## Nb2CN (R-3m), -0.75% biaxial strain in the (0001) plane
PBEsol results
volume: 11 Å^3/atom

## Mg4Cl5F3 (P-43m)
PET-MAD-S 1.6 (machine-learned potential) results
volume: 17 Å^3/atom

## YScInN₃ (#44)
PBE results
volume: 13 Å^3/atom

## Ti₂HfCN₂ (#164)
PET-OMat-S (machine-learned potential) results
volume: 11 Å^3/atom